[DFT (r2SCAN)] ruthenium dioxide/InAlAs2 (110): specific interfacial energy = -2.87 J/m^2
[DFT (r2SCAN)] zirconium carbide/gallium nitride (000-1): specific interfacial energy = -0.98 J/m^2
[DFT (r2SCAN)] niobium monosulfide/gallium arsenide (110): specific interfacial energy = 0.27 J/m^2
[DFT (r2SCAN)] Ru2Si/silicon (110), with interfacial Te: specific interfacial energy = -0.18 J/m^2
[DFT (r2SCAN)] LaRh2/diamond (111): specific interfacial energy = 3.64 J/m^2
[DFT (r2SCAN)] rhodium silicide/indium phosphide (110): specific interfacial energy = 1.10 J/m^2
[DFT (r2SCAN)] WIr/silicon (110): specific interfacial energy = -0.10 J/m^2
[DFT (r2SCAN)] PdSi on Si(110), with segregated Se: specific interfacial energy = 0.81 J/m^2
[DFT (r2SCAN)] Sn4As3/4H-SiC (0001): specific interfacial energy = 1.52 J/m^2
[DFT (r2SCAN)] Pd5B2/N-terminated diamond (111): specific interfacial energy = 4.41 J/m^2
[DFT (r2SCAN)] tungsten digermanide/3C-SiC (110): specific interfacial energy = 2.58 J/m^2
[DFT (r2SCAN)] AuCu/AlGaN2 (0001): specific interfacial energy = 1.51 J/m^2